Compound, Space group, Case, Functional, Result
Se2Te, P2_1, calculated at 300 K, r²SCAN+rVV10, κ_lat 1.2 W/m·K; isotope-pure lattice thermal conductivity (LTC) 1.2 W/m·K; κ_lat (grain size 100 nm) 1.0 W/m·K; thermal diffusivity due to phonons 0.92 mm²/s; ρc_v 1.29 MJ/(m³ K); heat-capacity-weighted relative anharmonic linewidth (% of phonon frequency) 2.7
A-site-ordered perovskite Cu3Fe4NdO12, -, calculated at 300 K, r²SCAN+U, κ_lat 11 W/m·K; κ_lat (grain size 100 nm) 5.5 W/m·K; thermal diffusivity due to phonons 3.4 mm²/s
CdP2O6, C2/c, at 300 K, DFT-r2SCAN, κ_lat 1.1 W/m·K; isotope-pure lattice thermal conductivity (LTC) 1.1 W/m·K; heat-capacity-weighted relative anharmonic linewidth (% of phonon frequency) 4.8
CCaK2O8Si2, P6_322, calculated at 300 K, DFT-r2SCAN, κ_lat 2.4 W/m·K; isotope-pure lattice thermal conductivity (LTC) 2.4 W/m·K; κ_lat (grain size 100 nm) 2.2 W/m·K; thermal diffusivity due to phonons 1.2 mm²/s; heat-capacity-weighted relative anharmonic linewidth (% of phonon frequency) 3.0